Simulation summary

Formula, Space group, System, Functional, Remark, Result
Al3Ga5N8, I-4m2, -, HSE06@PBE, -, theoretical electronic band gap 3.87 eV
rhombohedral tungsten disulfide, -, "free-standing 2D crystal, layer count 3", rSCAN, doubtful, electron affinity χ 4.00 eV